Calculated properties

According to GGA-PBEsol, Ba₂ZnNAs (P2₁/m, no. 11) has a transverse speed of sound in a polycrystal of 2.070 km/s and an elastic Debye temperature of 234.2 K.
At the GGA-PBEsol level, KRbAg₂O₄ (Amm2, no. 38) shows a transverse speed of sound in a polycrystal of 1.815 km/s and an elastic Debye temperature of 222.8 K.
According to PET-OMAD-S (machine-learned potential), Ti4SiCN (Cmc21) has a transverse speed of sound in a polycrystal of 4.777 km/s and an elastic Debye temperature of 687.6 K.
At the SevenNet-0 (machine-learned potential) level, Mo6CoRh (Pm-3) shows a transverse speed of sound in a polycrystal of 2.584 km/s and an elastic Debye temperature of 350.8 K.
According to GGA-PBEsol, Hf₄Zr₂GaBi₂ (Amm2, no. 38) has a transverse speed of sound in a polycrystal of 2.192 km/s and an elastic Debye temperature of 261.4 K.
According to GGA-PBEsol, LaPdMnGe₂ (I-4m2, no. 119) has a transverse speed of sound in a polycrystal of 2.550 km/s and an elastic Debye temperature of 319.2 K.
At the MACE-MPA-0 (machine-learned potential) level, CuAuAg₇ (P312, no. 149) shows a transverse speed of sound in a polycrystal of 1.566 km/s and an elastic Debye temperature of 202.8 K.
At the GGA-PBEsol level, Cd₂Si₂Sb₃As (C2, no. 5) shows a transverse speed of sound in a polycrystal of 2.190 km/s and an elastic Debye temperature of 239.1 K.